Calculated properties

tetragonal TlHBr₂(100) slab [I4/mcm], 14.7 Å slab | HISS (remark: doubtful: it includes the strain energy of another functional's geometry) | surface formation energy -0.04 J m⁻²
trigonal Co₂Pd₃Ni(112̄0) slab [P3m1], 7.9 Å slab | EAM (force field) | surface formation energy 1.80 J m⁻²